At the HSE06 hybrid DFT level, N substituting for C (site 1 of 4) in Ta6TiC7 in R-3m (14.3% N) shows a D(E) averaged from about 0.4 eV below to about 0.4 eV above EF of 0.272 states/eV per atom.
According to r2SCAN+D3(BJ), P substituting for Se (6-fold site) in As8Se3 in R-3m (1 in 12) has a D(E) averaged from about 0.4 eV below to about 0.4 eV above EF of 0.104 states/eV per atom.
According to DFT-LDA, I_S (site 1 of 2) in Sc8P3S4O in R-3m (1/8 substitution) has a D(E) averaged from about 0.4 eV below to about 0.4 eV above EF of 0.446 states/eV per atom.
According to HSE06 hybrid DFT, Ag_Al^0 (site 1 of 3) in AgCu4Al3 in Pmma (supercell size: 32 atoms) has a D(E) averaged from about 0.4 eV below to about 0.4 eV above EF of 0.192 states/eV per atom.
At the r2SCAN+rVV10 level, Ta4NbMoC3 in P3m1 shows a D(E) averaged from about 0.4 eV below to about 0.4 eV above EF of 0.320 states/eV per atom.
At the r2SCAN meta-GGA level, Zn_Ga in W3Ga in Pm-3n (1/8 substitution) shows a D(E) averaged from about 0.4 eV below to about 0.4 eV above EF of 0.346 states/eV per atom.
According to HSE06 hybrid DFT, Si_Ge (next to 5 Ge, 1 Ta and 4 Ti) in Ti2TaGe6 in C222 (1/24 substitution) has a D(E) averaged from about 0.4 eV below to about 0.4 eV above EF of 0.262 states/eV per atom.
According to DFT-LDA, a neutral Pd vacancy (9-fold site) in YScPd in P31m (27-atom cell) has a D(E) averaged from about 0.4 eV below to about 0.4 eV above EF of 1.185 states/eV per atom.
At the DFT (PBEsol) level, a neutral Mo vacancy (site 1 of 2) in Ta5Mo3 in P4/mmm (32-atom cell) shows a D(E) averaged from about 0.4 eV below to about 0.4 eV above EF of 0.845 states/eV per atom.
At the r2SCAN meta-GGA level, a neutral As-on-P antisite (site 6 of 6) in TaNb3AsP3 in Cm (32-atom cell) shows a D(E) averaged from about 0.4 eV below to about 0.4 eV above EF of 0.209 states/eV per atom.
At the DFT (PBEsol) level, Zn2Ga in I4/mmm shows a D(E) averaged from about 0.4 eV below to about 0.4 eV above EF of 0.266 states/eV per atom.
According to optB88-vdW, Pd_Ir (next to 1 Fe and 7 Ga) in FeIr6Ga5 in C2/m (1/12 substitution) has a D(E) averaged from about 0.4 eV below to about 0.4 eV above EF of 0.493 states/eV per atom, a spin polarization near EF of -33.77 %, a net spin magnetization integrated over the cell of 7.744 μ_B and a max. atomic spin moment ms of 3.125 μ_B.